First-principles data

Q: What does r²SCAN+rVV10 give for Cd3ZnO4 (Pmn2_1, orthorhombic)?
A: The volume is 15 Å³/atom.